AgAuZnGeSe₄ (I4̄); PET-OMAD-S+D3(BJ) (machine-learned potential) (remark: doubtful: the cell and its end members may not have kept one structure); E_mix (ref. Ag₂ZnGeSe₄ and Au₂ZnGeSe₄, both I4̄) -0.829 meV per atom